Simulation summary

When dissociative electron ionisation of an isolated ClO molecule (products: O, Cl⁺, 2 e⁻) is calculated with r2SCAN-D4//ωB97X-D3(BJ) (remark: not checked against measurements), the reaction threshold energy from thermochemistry at 0 K is 15.98 eV.